Simulation summary

Calculations on the metathesis reaction TiI₄ + SiH₂Cl₂ → TiClI₃ + SiH₂ClI in the gas phase with r2SCAN-D4//ωB97X-D3(BJ) (remark: not checked against measurements) yield a ΔH_rxn at 298 K of 6.0 kJ/mol.